Relaxed structures from a DFT study of these cases:
- S on Si's site with added H near the interface of pseudomorphic Si0.75Ge0.25 on Si(001)
- S on Si's site near the interface of pseudomorphic Si0.75Ge0.25 on Si(001)

They can include metastable forms and reference structures, such as a clean host or a free molecule. Learned potentials proposed many of the starting structures, and made any amorphous part.

A periodic cell (Ge30HSSi209, net moment 1 μB), relaxed in r2SCAN:
241
Lattice="12.174 0 0 0 12.174 0 0 0 32.9198" pbc="T T T"
Si 7.919 0.598 0.688
Si 11.567 1.853 0.691
Si 3.041 3.031 0.71
Si 6.683 4.285 0.69
Ge 10.347 5.476 0.713
Si 1.832 6.683 0.706
Si 5.473 7.924 0.706
Ge 9.124 9.134 0.713
Ge 0.632 10.308 0.689
Si 4.274 11.563 0.713
Ge 0.017 0.024 2.084
Si 3.665 1.213 2.077
Ge 7.314 2.442 2.083
Si 10.973 3.634 2.102
Si 2.411 4.849 2.059
Si 6.109 6.107 2.055
Si 9.754 7.309 2.118
Si 1.233 8.478 2.103
Si 4.861 9.736 2.086
Si 8.478 10.977 2.087
Ge 4.253 5.494 3.437
Si 7.916 6.708 3.437
Si 1.87 0.605 3.461
Si 5.473 1.795 3.46
Si 9.169 3.03 3.473
Si 0.609 4.273 3.456
Si 11.586 7.895 3.472
Si 3.042 9.13 3.462
Si 6.675 10.351 3.459
Ge 10.313 11.567 3.495
Si 6.091 -0.001 4.838
Si 3.616 7.316 4.839
Si 7.302 8.515 4.79
Si 10.982 9.709 4.829
Si 2.467 10.966 4.819
Si 9.73 1.246 4.888
Ge 1.22 2.43 4.858
Ge 4.874 3.624 4.874
Ge 8.538 4.877 4.852
Si 0.01 6.077 4.85
Si 7.894 0.645 6.213
Si 10.391 5.462 6.245
Si 1.826 6.68 6.221
Ge 5.485 7.882 6.201
Ge 9.143 9.081 6.199
Ge 0.627 10.363 6.228
Si 4.26 11.605 6.193
Si 11.551 1.819 6.259
Si 3.035 3.043 6.278
Si 6.712 4.249 6.258
Si 0.009 0.026 7.644
Si 3.655 1.212 7.608
Si 7.307 2.436 7.617
Si 10.979 3.644 7.62
Si 2.429 4.872 7.615
Si 6.088 6.051 7.619
Si 9.736 7.25 7.611
Si 1.218 8.491 7.588
Ge 4.887 9.781 7.596
Ge 8.554 10.986 7.599
Si 1.843 0.625 8.994
Si 5.474 1.84 8.969
Si 9.149 3.017 8.97
Si 0.621 4.26 9.001
Si 4.264 5.438 8.974
Si 7.916 6.651 8.96
Ge 11.563 7.91 9.007
Ge 3.02 9.136 9.008
Si 6.72 10.379 8.978
Si 10.382 11.578 9.023
Si 8.527 4.834 10.315
Ge 7.349 8.534 10.337
Ge 6.119 0.026 10.379
Si 9.735 1.216 10.369
Si 1.255 2.448 10.365
Si 4.822 3.622 10.357
Si 0.037 6.069 10.388
Ge 3.642 7.233 10.418
Si 10.966 9.766 10.407
Si 2.388 10.979 10.38
Si 6.72 4.112 11.604
Ge 11.59 1.797 11.748
Ge 10.331 5.501 11.74
Si 5.49 7.968 11.71
Si 7.947 0.645 11.787
Si 3.031 3.055 11.779
Si 1.807 6.65 11.819
Si 9.149 9.176 11.776
Si 0.616 10.341 11.774
Ge 4.232 11.561 11.77
H 7.643 6.534 12.052
S 6.495 6.186 12.866
Si 9.737 7.357 13.135
Si 1.258 8.526 13.127
Si 3.616 1.232 13.154
Si 7.3 2.456 13.151
Ge 10.963 3.657 13.185
Si 2.488 4.87 13.191
Ge 4.881 9.697 13.226
Si 8.534 10.984 13.154
Si 0.013 12.135 13.165
Si 1.827 0.574 14.524
Si 9.088 3.084 14.535
Si 0.659 4.26 14.522
Si 4.35 5.525 14.473
Ge 11.579 7.955 14.521
Si 10.355 11.564 14.521
Ge 5.454 1.85 14.551
Si 8.043 6.791 14.649
Si 3.017 9.089 14.58
Si 6.741 10.377 14.56
Ge 9.712 1.231 15.911
Ge 1.23 2.422 15.922
Si 4.843 3.73 15.9
Si 8.492 4.881 15.924
Ge 0.022 6.07 15.931
Si 3.652 7.255 15.898
Si 7.29 8.564 15.947
Si 10.943 9.778 15.927
Si 2.428 10.942 15.907
Si 6.076 12.167 15.93
Si 7.875 0.604 17.307
Si 11.554 1.835 17.313
Si 3.079 3.058 17.297
Si 6.667 4.272 17.278
Si 10.322 5.474 17.29
Si 1.86 6.709 17.314
Si 5.451 7.918 17.272
Si 9.132 9.146 17.294
Si 0.602 10.362 17.283
Si 4.246 11.558 17.278
Si 3.655 1.218 18.646
Si 7.289 2.449 18.646
Si 6.082 6.102 18.642
Si 9.734 7.31 18.646
Si 4.858 9.739 18.645
Si 12.168 0.005 18.656
Si 10.944 3.659 18.66
Si 2.439 4.87 18.66
Si 1.212 8.534 18.65
Si 8.514 10.964 18.664
Si 1.826 0.616 20.008
Si 5.473 1.828 20.013
Si 9.117 3.046 20.012
Si 0.605 4.269 20.011
Si 4.263 5.486 20.014
Si 7.907 6.705 20.007
Si 11.561 7.919 20.007
Si 3.035 9.14 20.013
Si 6.684 10.347 20.011
Si 10.344 11.571 20.017
Si 6.085 0.002 21.371
Si 9.734 1.224 21.374
Si 1.214 2.441 21.369
Si 4.868 3.657 21.372
Si 8.515 4.876 21.368
Si 12.171 6.094 21.37
Si 3.648 7.311 21.37
Si 7.298 8.525 21.373
Si 10.949 9.742 21.373
Si 2.43 10.965 21.373
Si 7.91 0.609 22.732
Si 11.562 1.832 22.731
Si 3.04 3.05 22.729
Si 6.694 4.263 22.732
Si 10.344 5.482 22.727
Si 1.823 6.702 22.731
Si 5.473 7.917 22.732
Si 9.124 9.134 22.733
Si 0.604 10.352 22.73
Si 4.258 11.571 22.731
Si 12.17 0.005 24.091
Si 3.649 1.224 24.09
Si 7.303 2.436 24.09
Si 10.954 3.658 24.091
Si 2.431 4.875 24.09
Si 6.084 6.09 24.091
Si 9.736 7.306 24.09
Si 1.214 8.527 24.091
Si 4.867 9.744 24.09
Si 8.519 10.959 24.095
Si 1.823 0.614 25.449
Si 5.476 1.829 25.449
Si 4.259 5.481 25.45
Si 3.041 9.136 25.449
Si 9.129 3.044 25.451
Si 0.606 4.266 25.451
Si 7.912 6.696 25.451
Si 11.562 7.915 25.451
Si 6.692 10.35 25.452
Si 10.346 11.569 25.453
Si 6.084 0.002 26.811
Si 9.739 1.221 26.815
Si 1.216 2.44 26.811
Si 4.869 3.654 26.809
Si 8.519 4.868 26.811
Si 12.172 6.09 26.813
Si 3.651 7.308 26.807
Si 7.305 8.522 26.81
Si 10.956 9.742 26.812
Si 2.434 10.962 26.809
Si 7.909 0.61 28.171
Si 11.567 1.831 28.174
Si 3.045 3.046 28.17
Si 6.692 4.259 28.172
Si 10.345 5.476 28.171
Si 1.827 6.7 28.169
Si 5.479 7.911 28.165
Si 9.13 9.133 28.171
Si 0.611 10.351 28.169
Si 4.258 11.568 28.172
Si 0.006 0.003 29.529
Si 3.653 1.222 29.534
Si 7.3 2.433 29.534
Si 10.957 3.654 29.539
Si 2.438 4.874 29.529
Si 6.08 6.085 29.528
Si 9.734 7.302 29.527
Si 1.222 8.526 29.53
Si 4.873 9.737 29.523
Si 8.522 10.96 29.532
Si 1.829 0.61 30.894
Si 5.476 1.827 30.902
Si 9.126 3.04 30.893
Si 0.617 4.264 30.891
Si 4.258 5.48 30.898
Si 7.904 6.696 30.884
Si 11.565 7.908 30.877
Si 3.055 9.126 30.889
Si 6.693 10.349 30.888
Si 10.353 11.573 30.886
Si 8.498 4.866 32.239
Si 0.021 6.097 32.244
Si 7.278 8.515 32.242
Si 10.955 9.735 32.221
Si 2.475 10.96 32.24
Si 9.745 1.218 32.259
Si 1.222 2.438 32.254
Si 4.86 3.653 32.264
Si 3.652 7.304 32.266
Si 6.09 12.17 32.258

A periodic cell (Ge30HSSi209, charge +1), relaxed in r2SCAN:
241
Lattice="12.174 0 0 0 12.174 0 0 0 32.9198" pbc="T T T"
Si 7.918 0.585 0.69
Si 11.565 1.842 0.694
Si 3.039 3.019 0.711
Si 6.681 4.273 0.691
Ge 10.343 5.462 0.717
Si 1.828 6.67 0.704
Si 5.471 7.911 0.703
Ge 9.123 9.121 0.711
Ge 0.631 10.296 0.688
Si 4.274 11.55 0.71
Ge 0.018 0.01 2.082
Si 3.666 1.198 2.073
Ge 7.311 2.428 2.083
Si 10.968 3.618 2.107
Si 2.407 4.837 2.058
Si 6.106 6.094 2.054
Si 9.752 7.296 2.118
Si 1.228 8.463 2.1
Si 4.859 9.721 2.081
Si 8.48 10.96 2.086
Ge 4.251 5.476 3.434
Si 7.914 6.691 3.434
Si 1.875 0.585 3.455
Si 5.473 1.775 3.458
Si 9.164 3.005 3.477
Si 0.606 4.259 3.456
Si 11.584 7.878 3.474
Si 3.041 9.107 3.452
Si 6.675 10.329 3.452
Ge 10.319 11.543 3.492
Ge 1.227 2.411 4.847
Ge 8.538 4.859 4.846
Si 3.614 7.296 4.835
Si 7.3 8.496 4.787
Si 10.984 9.688 4.834
Si 2.465 10.937 4.807
Si 6.091 12.146 4.829
Si 9.727 1.212 4.887
Ge 4.872 3.605 4.869
Si 0.008 6.062 4.853
Si 7.892 0.594 6.213
Si 11.56 1.79 6.237
Si 6.713 4.225 6.249
Si 10.387 5.444 6.244
Si 1.829 6.662 6.223
Ge 5.484 7.856 6.196
Ge 9.139 9.058 6.198
Ge 0.637 10.337 6.23
Si 4.259 11.566 6.176
Si 3.036 3.025 6.275
Si 0.004 0.003 7.632
Si 3.642 1.168 7.576
Si 7.314 2.401 7.589
Si 10.998 3.614 7.593
Si 2.435 4.858 7.62
Si 6.087 6.026 7.611
Si 9.727 7.231 7.613
Si 1.229 8.469 7.599
Ge 4.887 9.75 7.595
Ge 8.534 10.935 7.628
Si 5.471 1.768 8.904
Si 9.18 2.963 8.921
Si 1.834 0.608 8.98
Si 0.619 4.247 8.994
Si 4.279 5.405 8.978
Si 7.912 6.601 8.963
Ge 11.559 7.895 8.999
Ge 3.034 9.118 9.025
Si 6.699 10.3 9.02
Si 10.383 11.546 9.014
Si 4.854 3.54 10.283
Si 8.558 4.761 10.253
Si 9.748 1.185 10.354
Si 1.261 2.44 10.355
Si 0.017 6.058 10.379
Ge 3.67 7.206 10.44
Ge 7.329 8.433 10.407
Si 10.958 9.741 10.404
Si 2.374 10.974 10.377
Ge 6.12 12.17 10.366
Si 6.765 4.017 11.517
Ge 11.595 1.792 11.738
Si 3.062 3.064 11.74
Ge 10.306 5.473 11.718
Ge 4.198 11.643 11.748
Si 7.966 0.583 11.769
Si 1.782 6.689 11.797
Si 5.445 8 11.834
Si 9.142 9.154 11.779
Si 0.597 10.346 11.772
H 6.378 5.21 12.277
Si 7.35 2.404 13.097
Si 2.481 4.893 13.121
Si 9.654 7.31 13.109
Si 1.197 8.532 13.136
Si 3.6 1.28 13.156
Ge 10.987 3.661 13.172
Ge 4.824 9.823 13.209
Si 8.53 10.955 13.157
Si 0.005 12.142 13.165
S 5.86 6.751 13.713
Si 1.818 0.597 14.522
Ge 5.487 1.856 14.505
Si 9.099 3.085 14.511
Si 0.678 4.284 14.529
Ge 11.5 7.945 14.525
Si 10.345 11.573 14.521
Si 2.974 9.135 14.568
Si 6.719 10.397 14.562
Si 4.168 5.557 14.652
Si 7.929 6.818 14.65
Si 6.078 0.02 15.933
Ge 9.709 1.245 15.91
Ge 1.224 2.438 15.923
Si 4.901 3.705 15.914
Si 8.473 4.884 15.895
Ge 0.004 6.088 15.935
Si 10.929 9.795 15.935
Si 2.414 10.976 15.918
Si 3.582 7.37 15.999
Si 7.316 8.625 15.995
Si 7.875 0.63 17.313
Si 11.544 1.859 17.315
Si 3.07 3.096 17.288
Si 6.687 4.304 17.308
Si 10.296 5.499 17.283
Si 5.465 7.956 17.304
Si 9.142 9.198 17.34
Si 0.589 10.387 17.288
Si 4.243 11.587 17.277
Si 1.797 6.743 17.367
Si 3.657 1.251 18.64
Si 12.157 0.031 18.661
Si 7.289 2.465 18.661
Si 10.924 3.684 18.657
Si 2.429 4.896 18.672
Si 6.073 6.129 18.665
Si 9.725 7.334 18.657
Si 1.185 8.578 18.684
Si 4.852 9.778 18.664
Si 8.509 11.007 18.693
Si 1.821 0.644 20.003
Si 5.468 1.851 20.021
Si 9.113 3.067 20.026
Si 0.589 4.287 20.012
Si 4.253 5.506 20.028
Si 7.902 6.726 20.022
Si 11.542 7.94 20.032
Si 3.029 9.166 20.026
Si 6.679 10.375 20.03
Si 10.342 11.602 20.038
Si 6.076 0.027 21.386
Si 9.728 1.248 21.392
Si 1.201 2.459 21.372
Si 4.859 3.675 21.383
Si 8.508 4.895 21.381
Si 12.165 6.111 21.38
Si 3.64 7.333 21.382
Si 7.291 8.547 21.386
Si 10.936 9.766 21.389
Si 2.426 10.994 21.378
Si 7.903 0.628 22.745
Si 11.558 1.849 22.744
Si 3.029 3.065 22.734
Si 6.686 4.279 22.742
Si 10.339 5.497 22.738
Si 1.817 6.716 22.74
Si 5.467 7.932 22.742
Si 9.115 9.152 22.748
Si 0.599 10.371 22.736
Si 4.25 11.59 22.742
Si 12.163 0.018 24.1
Si 3.639 1.24 24.099
Si 7.295 2.452 24.102
Si 10.949 3.672 24.102
Si 2.425 4.888 24.098
Si 6.077 6.104 24.1
Si 9.73 7.32 24.099
Si 1.208 8.543 24.097
Si 4.859 9.759 24.098
Si 8.51 10.976 24.107
Si 1.817 0.623 25.458
Si 5.468 1.839 25.457
Si 9.124 3.054 25.459
Si 0.602 4.276 25.46
Si 4.253 5.489 25.457
Si 7.907 6.705 25.458
Si 11.558 7.926 25.457
Si 3.036 9.145 25.456
Si 6.685 10.36 25.461
Si 10.34 11.579 25.462
Si 6.076 0.011 26.818
Si 9.732 1.229 26.822
Si 1.21 2.448 26.819
Si 4.862 3.662 26.816
Si 8.513 4.876 26.818
Si 12.167 6.099 26.819
Si 3.645 7.315 26.812
Si 7.299 8.53 26.816
Si 10.95 9.749 26.818
Si 2.428 10.969 26.816
Si 7.904 0.613 28.176
Si 11.562 1.834 28.18
Si 3.041 3.049 28.177
Si 6.688 4.261 28.177
Si 10.341 5.479 28.175
Si 1.823 6.703 28.174
Si 5.474 7.913 28.169
Si 9.126 9.135 28.176
Si 0.606 10.353 28.174
Si 4.253 11.571 28.178
Si 0.001 0.003 29.533
Si 3.648 1.223 29.54
Si 7.295 2.433 29.539
Si 10.951 3.655 29.543
Si 2.432 4.875 29.533
Si 6.075 6.085 29.532
Si 9.729 7.302 29.53
Si 1.217 8.526 29.534
Si 4.869 9.737 29.526
Si 8.517 10.961 29.535
Si 1.826 0.605 30.897
Si 5.473 1.822 30.906
Si 9.122 3.035 30.897
Si 0.613 4.259 30.894
Si 4.254 5.475 30.9
Si 7.901 6.691 30.887
Si 11.561 7.903 30.881
Si 3.052 9.121 30.89
Si 6.691 10.344 30.89
Si 10.349 11.569 30.889
Si 8.494 4.86 32.242
Si 0.015 6.088 32.246
Si 7.275 8.508 32.242
Si 10.953 9.729 32.221
Si 2.473 10.953 32.24
Si 9.742 1.212 32.262
Si 1.218 2.431 32.257
Si 4.856 3.647 32.266
Si 3.648 7.297 32.266
Si 6.089 12.163 32.259

A periodic cell (Ge30HSSi209, net moment 1 μB), relaxed in r2SCAN:
241
Lattice="12.174 0 0 0 12.174 0 0 0 32.9198" pbc="T T T"
Si 7.917 0.592 0.68
Si 11.565 1.847 0.685
Si 3.039 3.025 0.703
Si 6.681 4.279 0.683
Ge 10.344 5.468 0.708
Si 1.829 6.675 0.696
Si 5.471 7.916 0.695
Ge 9.123 9.127 0.703
Ge 0.631 10.302 0.68
Si 4.273 11.556 0.703
Si 6.106 6.1 2.046
Ge 0.017 0.016 2.075
Si 3.665 1.204 2.066
Ge 7.311 2.434 2.075
Si 10.969 3.624 2.097
Si 2.407 4.843 2.05
Si 9.752 7.302 2.11
Si 1.228 8.468 2.092
Si 4.858 9.727 2.074
Si 8.477 10.968 2.077
Si 1.874 0.592 3.449
Si 0.604 4.266 3.448
Ge 4.25 5.483 3.427
Si 7.913 6.698 3.426
Si 3.04 9.113 3.445
Si 6.674 10.336 3.445
Si 5.472 1.782 3.451
Si 9.165 3.014 3.468
Si 11.582 7.884 3.466
Ge 10.314 11.552 3.483
Ge 1.224 2.419 4.841
Ge 8.537 4.866 4.839
Si 0.006 6.069 4.846
Si 3.613 7.303 4.829
Si 7.298 8.504 4.779
Si 10.978 9.697 4.822
Si 2.463 10.945 4.8
Si 6.089 12.154 4.822
Si 9.725 1.222 4.879
Ge 4.871 3.612 4.862
Si 7.891 0.606 6.204
Si 11.556 1.8 6.234
Si 6.712 4.234 6.242
Si 10.384 5.452 6.239
Si 1.826 6.67 6.215
Ge 5.482 7.865 6.19
Ge 9.137 9.066 6.19
Ge 0.629 10.347 6.216
Si 4.258 11.573 6.17
Si 3.034 3.033 6.269
Si 0.002 0.011 7.625
Si 3.641 1.176 7.569
Si 7.313 2.411 7.584
Si 10.993 3.623 7.589
Si 2.434 4.866 7.612
Si 6.086 6.034 7.605
Si 9.723 7.239 7.608
Si 1.219 8.48 7.582
Ge 4.885 9.759 7.591
Ge 8.533 10.946 7.616
Si 5.469 1.779 8.9
Si 9.174 2.976 8.921
Si 1.833 0.616 8.974
Si 0.617 4.255 8.987
Si 4.277 5.415 8.97
Si 7.909 6.613 8.96
Ge 11.556 7.903 8.991
Ge 3.021 9.127 9.008
Si 6.703 10.309 9.013
Si 10.381 11.553 9.007
Si 9.746 1.192 10.348
Si 1.259 2.449 10.349
Si 4.852 3.551 10.278
Si 8.549 4.775 10.256
Ge 6.12 0.005 10.359
Si 0.017 6.066 10.374
Ge 3.664 7.224 10.418
Ge 7.321 8.447 10.398
Si 10.956 9.748 10.4
Si 2.376 10.98 10.368
Si 6.761 4.019 11.519
Ge 11.594 1.798 11.733
Si 3.059 3.073 11.734
Ge 10.305 5.483 11.713
Ge 4.199 11.646 11.744
Si 7.968 0.583 11.764
Si 1.788 6.692 11.784
Si 5.436 8.003 11.806
Si 9.142 9.151 11.772
Si 0.6 10.349 11.763
H 6.364 5.195 12.306
Si 3.599 1.286 13.147
Si 7.352 2.403 13.093
Si 2.486 4.901 13.117
Si 9.655 7.313 13.113
Si 1.21 8.535 13.124
Si 8.534 10.953 13.149
Ge 10.983 3.667 13.166
Ge 4.832 9.821 13.193
Si 0.008 12.144 13.155
S 5.871 6.744 13.695
Si 1.821 0.598 14.514
Ge 5.487 1.857 14.501
Si 9.099 3.085 14.508
Si 0.682 4.287 14.516
Ge 11.508 7.95 14.509
Si 10.348 11.573 14.513
Si 4.167 5.553 14.645
Si 2.986 9.135 14.557
Si 6.723 10.391 14.554
Si 7.958 6.809 14.66
Si 6.082 0.016 15.923
Ge 9.715 1.246 15.903
Ge 1.23 2.442 15.913
Si 4.901 3.71 15.902
Si 8.489 4.886 15.895
Ge 0.007 6.091 15.923
Si 10.933 9.794 15.925
Si 2.42 10.974 15.907
Si 3.588 7.367 15.985
Si 7.325 8.617 15.982
Si 7.879 0.629 17.304
Si 11.552 1.859 17.308
Si 3.079 3.095 17.278
Si 6.695 4.298 17.293
Si 10.306 5.495 17.279
Si 5.47 7.955 17.287
Si 9.144 9.197 17.328
Si 0.594 10.386 17.277
Si 4.248 11.584 17.268
Si 1.805 6.742 17.352
Si 3.662 1.248 18.634
Si 6.08 6.126 18.649
Si 9.73 7.333 18.645
Si 12.164 0.03 18.651
Si 7.296 2.464 18.653
Si 10.936 3.683 18.654
Si 2.437 4.895 18.66
Si 1.19 8.575 18.673
Si 4.857 9.774 18.653
Si 8.514 11.005 18.685
Si 1.828 0.641 19.996
Si 5.475 1.849 20.013
Si 9.121 3.065 20.017
Si 0.601 4.285 20.006
Si 4.261 5.505 20.016
Si 7.907 6.725 20.011
Si 11.547 7.939 20.021
Si 3.034 9.164 20.016
Si 6.684 10.373 20.021
Si 10.348 11.601 20.028
Si 6.081 0.025 21.376
Si 9.736 1.247 21.383
Si 1.21 2.458 21.365
Si 4.866 3.674 21.371
Si 8.514 4.895 21.369
Si 12.171 6.11 21.37
Si 3.645 7.331 21.37
Si 7.296 8.545 21.375
Si 10.941 9.764 21.379
Si 2.43 10.991 21.369
Si 7.909 0.626 22.734
Si 11.565 1.849 22.735
Si 3.037 3.065 22.726
Si 6.692 4.278 22.731
Si 10.344 5.497 22.727
Si 1.823 6.716 22.73
Si 5.471 7.932 22.732
Si 9.12 9.151 22.738
Si 0.604 10.37 22.728
Si 4.255 11.589 22.733
Si 12.168 0.018 24.092
Si 3.645 1.239 24.09
Si 7.3 2.451 24.091
Si 10.954 3.672 24.092
Si 2.43 4.887 24.088
Si 6.082 6.103 24.09
Si 9.735 7.32 24.089
Si 1.213 8.542 24.087
Si 4.864 9.758 24.089
Si 8.514 10.975 24.097
Si 1.822 0.624 25.45
Si 5.474 1.839 25.448
Si 9.128 3.054 25.449
Si 4.258 5.49 25.447
Si 7.911 6.705 25.448
Si 11.562 7.926 25.447
Si 3.04 9.145 25.447
Si 0.607 4.277 25.45
Si 6.689 10.36 25.452
Si 10.344 11.579 25.452
Si 6.08 0.011 26.808
Si 9.736 1.229 26.812
Si 1.214 2.449 26.809
Si 4.866 3.662 26.807
Si 8.516 4.877 26.808
Si 12.17 6.1 26.81
Si 3.648 7.316 26.803
Si 7.303 8.53 26.806
Si 10.954 9.75 26.808
Si 2.432 10.97 26.807
Si 7.907 0.615 28.167
Si 11.565 1.836 28.17
Si 3.043 3.051 28.167
Si 6.691 4.263 28.168
Si 10.344 5.481 28.166
Si 1.826 6.705 28.165
Si 5.477 7.915 28.16
Si 9.129 9.137 28.167
Si 0.609 10.355 28.165
Si 4.256 11.573 28.169
Si 0.003 0.006 29.524
Si 3.65 1.225 29.53
Si 7.297 2.436 29.53
Si 10.954 3.657 29.534
Si 2.434 4.877 29.524
Si 6.077 6.087 29.524
Si 9.732 7.304 29.521
Si 1.22 8.528 29.525
Si 4.871 9.739 29.518
Si 8.52 10.963 29.527
Si 1.827 0.609 30.888
Si 5.474 1.826 30.897
Si 9.124 3.039 30.888
Si 0.615 4.263 30.885
Si 4.256 5.478 30.892
Si 7.902 6.695 30.878
Si 11.563 7.907 30.872
Si 3.054 9.124 30.882
Si 6.692 10.348 30.881
Si 10.351 11.573 30.88
Si 1.219 2.435 32.248
Si 8.494 4.864 32.233
Si 0.016 6.093 32.238
Si 7.276 8.512 32.234
Si 10.953 9.733 32.213
Si 2.473 10.957 32.232
Si 6.089 12.167 32.25
Si 9.742 1.216 32.253
Si 4.856 3.651 32.258
Si 3.649 7.301 32.258
